Calculated properties

Task: estimate the HISS result for the (001) facet of Mg₂PdSn₂ intermetallic (space group I4₁/amd, no. 141) (4.9 Å film) (remark: doubtful).
Answer: D(E) averaged from about 0.2 eV below to about 0.2 eV above E_F 0.467 states/eV per atom

Task: estimate the LDA (VWN) result for the (001) surface of YHfSb (space group P4/nmm) (8.1 Å film) (remark: doubtful).
Answer: D(E) averaged from about 0.2 eV below to about 0.2 eV above E_F 0.807 states/eV per atom

Q: What does r2SCAN+SOC give for L21 SnCuRh₂?
A: The D(E) averaged from about 0.2 eV below to about 0.2 eV above E_F is 0.378 states/eV per atom and the Fermi velocity averaged over the Fermi surface is 5.347 10⁵ m/s.

Q: What does OFR2 give for yttrium ruthenium silicide (YRuSi) (space group P4/nmm, no. 129)?
A: The D(E) averaged from about 0.2 eV below to about 0.2 eV above E_F is 0.632 states/eV per atom.

Q: What does r2SCAN+SOC give for PtSn4-type Sn₄Ir (remark: doubtful)?
A: The D(E) averaged from about 0.2 eV below to about 0.2 eV above E_F is 0.361 states/eV per atom.

Task: estimate the TM result for the La₃P₂S (112̄0) surface (space group P3̄m1, no. 164) (6.3 Å film).
Answer: D(E) averaged from about 0.2 eV below to about 0.2 eV above E_F 0.461 states/eV per atom

Task: estimate the SCAN+rVV10 result for the (100) facet of titanium tungsten oxide (TiWO₃) (space group C2/m, no. 12) (5.2 Å film).
Answer: D(E) averaged from about 0.2 eV below to about 0.2 eV above E_F 0.521 states/eV per atom

Q: What does r2SCAN+SOC give for the (100) surface of Mg2YAu2 (space group I4/mmm) (4.0 Å film)?
A: The D(E) averaged from about 0.2 eV below to about 0.2 eV above E_F is 0.741 states/eV per atom.

Q: What does HSE06 give for the (111) facet of hafnium aluminum nitride (Hf₆Al₂N) (space group Fm3̄m, no. 225) (10.0 Å film)?
A: The D(E) averaged from about 0.2 eV below to about 0.2 eV above E_F is 0.662 states/eV per atom.

Q: What does HSE06 give for the (100) surface of Ta2Si (space group I4/mcm) (15.3 Å film)?
A: The D(E) averaged from about 0.2 eV below to about 0.2 eV above E_F is 0.528 states/eV per atom.

Q: What does GGA-PBEsol give for a thin film exposing the (0001) face of magnesium iron germanide (MgFe₆Ge₄) (about 13 Å thick (on the ordered crystal's own axes), with Sn for the outermost Ge)?
A: The D(E) averaged from about 0.2 eV below to about 0.2 eV above E_F is 0.839 states/eV per atom, the spin polarization around the Fermi energy is -52.75 % and the largest atomic spin magnetic moment is 1.938 μ_B.

Task: estimate the r2SCAN+rVV10 result for the (101) facet of Ru₂NiAl₃ intermetallic (space group P4/mmm, no. 123) (8.4 Å film).
Answer: D(E) averaged from about 0.2 eV below to about 0.2 eV above E_F 0.602 states/eV per atom

Q: What does r²SCAN give for the MnP-type WP (110) surface (space group Pnma, no. 62) (4.2 Å film)?
A: The D(E) averaged from about 0.2 eV below to about 0.2 eV above E_F is 0.448 states/eV per atom.

Q: What does GGA-PBEsol give for the (010) surface of WMoGe2Si2 (space group Amm2) (6.9 Å film) (remark: doubtful)?
A: The D(E) averaged from about 0.2 eV below to about 0.2 eV above E_F is 0.690 states/eV per atom.

Q: What does HSE06 give for CoPdNi₄ intermetallic (space group P3m1, no. 156)?
A: The D(E) averaged from about 0.2 eV below to about 0.2 eV above E_F is 0.414 states/eV per atom, the spin polarization around the Fermi energy is -44.48 % and the largest atomic spin magnetic moment is 1.968 μ_B.

Task: estimate the GGA-PBEsol result for a thin film exposing the (101̄0) face of magnesium indium arsenide (MgIn₂As₂) (about 10 Å thick (on the ordered crystal's own axes)) (remark: doubtful).
Answer: D(E) averaged from about 0.2 eV below to about 0.2 eV above E_F 0.614 states/eV per atom

Q: What does GGA-PBEsol give for the (11-20) surface of SrNiCuSi (space group R3m) (4.0 Å film)?
A: The D(E) averaged from about 0.2 eV below to about 0.2 eV above E_F is 0.965 states/eV per atom.

Task: estimate the r2SCAN-L result for PdNi₂Al₃ intermetallic (space group P4/mmm, no. 123).
Answer: D(E) averaged from about 0.2 eV below to about 0.2 eV above E_F 0.395 states/eV per atom

Q: What does TM give for the (010) facet of tantalum nickel phosphide (TaNiP) (space group Pnma, no. 62) (3.6 Å film)?
A: The D(E) averaged from about 0.2 eV below to about 0.2 eV above E_F is 0.592 states/eV per atom.

Q: What does LDA give for the (10-10) surface of NiAs-type AlP (space group P63/mmc) (15.5 Å film)?
A: The D(E) averaged from about 0.2 eV below to about 0.2 eV above E_F is 0.240 states/eV per atom.

Task: estimate the GGA-PBEsol result for the (010) facet of titanium cobalt nickel silicide (Ti₂CoNiSi₂) (space group Pmc2₁, no. 26) (13.8 Å film).
Answer: D(E) averaged from about 0.2 eV below to about 0.2 eV above E_F 0.824 states/eV per atom

Q: What does r²SCAN give for the (110) facet of hafnium titanium niobium silicide (HfTiNbSi₆) (space group Imm2, no. 44) (6.9 Å film)?
A: The D(E) averaged from about 0.2 eV below to about 0.2 eV above E_F is 0.466 states/eV per atom.

Task: estimate the GGA-PBEsol result for the (010) facet of nickel germanide (Ni₅Ge) (space group Cmmm, no. 65) (10.4 Å film).
Answer: D(E) averaged from about 0.2 eV below to about 0.2 eV above E_F 1.244 states/eV per atom, spin polarization around the Fermi energy -38.05 % and largest atomic spin magnetic moment 0.260 μ_B

Q: What does r²SCAN give for the (001) facet of ScIrAl₂ intermetallic (space group Cmcm, no. 63) (14.0 Å film)?
A: The D(E) averaged from about 0.2 eV below to about 0.2 eV above E_F is 0.510 states/eV per atom.